First-principles data

a (010)-oriented Hf6C5O surface (space group C2/m, #12) (4.9-Å-thick slab) was studied in HSE06 hybrid DFT, where its calculated E_gap equals 0.0 eV. ZnCd3Se4 (space group Amm2) was studied in HSE06 hybrid DFT, where its calculated E_gap equals 1.8 eV. a (11-20)-oriented Co2AgAl surface (space group P3m1, #156) (8.1-Å-thick slab) was studied in HSE06 hybrid DFT, where its calculated E_gap equals 0.0 eV. Sn2Si3C2Ge3 (space group I-4m2) was studied in vdW-DF3-opt1, where its calculated E_gap equals 0.0 eV. Within r2SCAN meta-GGA, MgCdSc3Ag (space group I4/mmm, #139) is found to have a calculated E_gap of 0.0 eV. The (11-20) surface of PbMn2Cl6 (space group P-31m) (9.7 Å film) was studied in PBEsol+DMFT, where its calculated E_gap equals 3.9 eV. Within HSE06 hybrid DFT, a (100)-oriented EuRhSi3 surface (space group I4mm, #107) (4.2-Å-thick slab) is found to have a calculated E_gap of 0.0 eV. The (101) surface of Ra2TeH2 (space group I4/mmm) (12.7 Å film) was studied in TPSS, where its calculated E_gap equals 1.8 eV. a (100)-oriented CdZn2SeTe2 surface (space group I-4m2, #119) (4.3-Å-thick slab) was studied in GGA-PBEsol, where its calculated E_gap equals 1.8 eV. Within HSE06 hybrid DFT, Zn5In2Se8 (space group I-4m2, #119) is found to have a calculated E_gap of 1.9 eV. Within r2SCAN meta-GGA, a (100) thin film of Sr4Sb2N (roughly 10 angstroms thick, using the ordered phase's crystallographic axes) is found to have a calculated E_gap of 0.0 eV. Within HSE03, a (001)-oriented Sc2Ge surface (space group P4/nmm, #129) (7.4-Å-thick slab) is found to have a calculated E_gap of 0.0 eV. Within HSE06 hybrid DFT, the (110) surface of Fe3PtNi2 (space group P4/mmm) (3.6 Å film) is found to have a calculated E_gap of 0.0 eV. Within HSE06 hybrid DFT, the (11-20) surface of ZnGaAsS (space group R3m) (17.6 Å film) is found to have a calculated E_gap of 2.2 eV. Within r2SCAN meta-GGA, SrRuAlO6 (space group P312, #149) is found to have a calculated E_gap of 0.0 eV. Zr2ZnN (space group R-3m, #166) was studied in HISS+SOC, where its calculated E_gap equals 0.0 eV. monocalcium silicate (space group Cmcm, #63) was studied in WC, where its calculated E_gap equals 3.6 eV. Within HSE06 hybrid DFT, Li2AgAsSe4 (space group I-42m) is found to have a calculated E_gap of 1.9 eV. a (110)-oriented Ra2LaOsO6 surface (space group Fm-3m, #225) (6.1-Å-thick slab) was studied in HSE06 hybrid DFT (remark: not the ground state), where its calculated E_gap equals 1.3 eV. Within optB86b-vdW, LaCo2As2 (space group I4/mmm, #139) is found to have a calculated E_gap of 0.0 eV. Within r2SCAN+D3(BJ), the (001) surface of Ca4In2O (space group I41/amd) (13.7 Å film) is found to have a calculated E_gap of 0.0 eV. a (100)-oriented Mg2SnSiAs4 surface (space group I-4, #82) (9.0-Å-thick slab) was studied in DFT-LDA, where its calculated E_gap equals 0.9 eV. Within HISS, Zr3Fe2Ir (space group P4/mmm, #123) is found to have a calculated E_gap of 0.0 eV. Within HSEsol, Ba3Mg6Pt3Ag2Au (space group Fmm2, #42) is found to have a calculated E_gap of 0.0 eV.